DFT results

tetragonal MnPd5Ag2 in I4/mmm, #139 by r²SCAN -> magnetisation μ0M 0.48 T, Fermi-level spin polarization -37 %
hexagonal Zr6MoSb2 in P-62m, #189 by r²SCAN -> real part of the dielectric function at 633 nm 1.2, ε″(633 nm) 21
orthorhombic Sm2US5 in Pnma, #62 by HSE (remark: 4f levels left out) -> theoretical direct band gap 1.54 eV
monoclinic C14H22O4 in P21, #4 by r2SCAN+rVV10 -> m*h,a 8.7 m₀, mh* (∥ b) 16 m₀
monoclinic CsCuInCl6 in C2, #5 by r2SCAN+U+rVV10 -> magnetisation μ0M 0.042 T
BaSeS in Cccm by r2SCAN+rVV10 -> heat of formation -1.58 eV atom⁻¹
monoclinic BiScO4 in P2/c, #13 by r²SCAN -> elastic constant C46 -7.1 GPa
trigonal LiAcSbH in P3m1, #156 by r2SCAN + SOC -> SOC-induced valence-band spin splitting 0.00 meV, conduction-electron spin splitting 0.00 meV, spin-splitting coefficient αCB 0.11 eV Å
rhombohedral NdCo12B6 in R-3m, #166 by r²SCAN -> N(EF) 0.55 per eV per atom
C16H12CdN6O4 in C2/c by r2SCAN+rVV10 -> cell volume per atom 9.8 Å³ per atom
orthorhombic CoNbTe5 in Cmcm, #63 by r2SCAN+rVV10 -> Nb quadrupolar coupling magnitude 13.2 MHz, highest NQR transition frequency for Nb 2.11 MHz
orthorhombic Ca2In3Ga in Pmm2, #25 by r²SCAN -> heat of formation -0.49 eV atom⁻¹
orthorhombic Cu5Al in Cmmm, #65 by r²SCAN -> shear modulus μ 53.3 GPa, tensile modulus 143 GPa, Poisson's ratio 0.35, crystallographic density Dx 8.04 g cm⁻³, K 155 GPa, A^U 3.3
cubic Sc2HgTl in Fm-3m, #225 by r²SCAN -> heat of formation -0.42 eV atom⁻¹
monoclinic CH5ClNO3PZn in P21/c, #14 by r2SCAN+rVV10 -> energy above the convex hull 61 meV per atom, cohesive energy 4.13 eV atom⁻¹, crystallographic density Dx 2.49 g cm⁻³
monoclinic CH5ClN6 in P21/c, #14 by r2SCAN+rVV10 -> Cl 3p PDOS per atom integrated over occupied states 5.7, chlorine 3p band centre (filled states only, valence band top at zero) -0.76 eV